First-principles data

At the SCAN level, a Pb(P) center (site 4 of 4) in SrP3 [C2/m, no. 12] (1 out of 24) shows a computed energy separation between the highest filled and lowest empty states of 0.000 eV.
According to r2SCAN+D3(BJ)-ATM+SOC, a Bi(Sn) center in kesterite AgCuZnSnSe4 (1 out of 4) has a computed energy separation between the highest filled and lowest empty states of 0.000 eV.